Computed values

compound; space group; system; method; remark; result
Co₂PtNi; No. 65; at the lattice parameters of Co₂PtPd; LDA; -; "electronic density of states near the Fermi level (within about 0.2 eV) 1.420 states/eV per atom; Fermi velocity averaged over the Fermi surface 2.621 10⁵ m/s; spin polarisation near the Fermi level -74.73 %; maximum site-projected spin moment 1.805 Bohr magnetons"
rock salt silver monofluoride; -; -; GGA-PBE; doubtful; electronic density of states near the Fermi level (within about 0.2 eV) 0.145 states/eV per atom
Sr₂NbTiO₆; No. 123; -; PBE+U; -; electronic density of states near the Fermi level (within about 0.2 eV) 0.181 states/eV per atom
PbGeSe2Te; -; sheet, on the lattice of PbSnSe2Te; r²SCAN; doubtful: the average over energy may be far from the value at the Fermi level itself, and can even change the other way; electronic density of states near the Fermi level (within about 0.2 eV) 0.572 states/eV per atom